Simulation summary

CrNb₂ (I4/mcm) / r²SCAN+rVV10 / D(E) averaged from about 0.2 eV below to about 0.2 eV above EF 1.159 states/eV per atom
Pt₂TaS₃TeSe₂ (Cm) / rev-vdW-DF2 / D(E) averaged from about 0.4 eV below to about 0.4 eV above EF 0.379 states/eV per atom